Calculated properties

silver plumbite (C2/c) / vdW-DF2 / enthalpy of formation: -0.8 eV/atom